Computed values

1. F-Ge(100) surface (2×1, 1 F on each dimer atom), etch step (*Ge)GeF3 + HF(g) → *GeH + GeF4(g) (HF breaking the last Ge-Ge back bond; once the site has reacted with 2 F2), cell area 1.28 nm²: r²SCAN+rVV10 (remark: this method missed its lab check on barriers; may include the relief of strain in an etched pit; other bonds change too) E(TS) − E(adsorbed products) 1.43 eV